First-principles data

formula & functional & calculated maximum gap around the Fermi energy [eV] & calculated occupied-unoccupied gap [eV] \\
\hline
stannite Ag$_{2}$ZnSnS$_{4}$ & PBEsol+SOC & 0.200 & 0.200 \\